DFT results

F/a-Al2O3 at 7.2 F atoms nm⁻², F atom (bonded to Al of the surface) of reacted XeF2 (split into Xe (with no bond to the surface) and 2 × F (on Al)), adsorbed at a surface density of 0.90 × 10¹⁴ per cm² by HSE06 ΔSCF on r²SCAN+rVV10 geometries (remark: not checked against measurements; one small patch, and a learned potential made the glass; the surface is metastable, as it has a lower form; other products may be lower) → F 1s XPS chemical shift referenced to the F atom bonded to Xe in the free XeF2 molecule -0.58 eV
am-SiO2 with a surface OH concentration of 4.1 per nm², F atom (bonded to Si of the surface) of reacted WF6 (split into F5W (on O) and F (on Si)), adsorbed at a surface density of 0.69 × 10¹⁴ per cm² by HSE06 ΔSCF on r²SCAN+rVV10 geometries (remark: not checked against measurements; one small patch, and a learned potential made the glass; the surface is metastable, as it has a lower form; other products may be lower) → F 1s XPS chemical shift referenced to the F atom bonded to W in the free WF6 molecule -0.98 eV
hydroxylated monoclinic HfO2(-111), with 2.3 terminal OH and 2.3 bridging OH per nm², F atom (bonded to Cl, and to Hf of the surface) of intact adsorbed ClF3, coverage 0.76 per nm² by r²SCAN ΔSCF on r²SCAN+rVV10 geometries (remark: not checked against measurements; partly dissociated, with a bond stretched by over 18%; at best metastable, as a reacted form is lower; less sure, as electrons probably drifted into a level that the hole pulls down) → F 1s core-electron binding energy shift (ΔCEBE) from F attached to Cl by a bond of 1.71 Å in gaseous ClF3 -1.44 eV, final-state (screening) part of the F 1s shift (relative to F bonded to Cl in gaseous ClF3, 1.71 Å from its heavy neighbour) -2.34 eV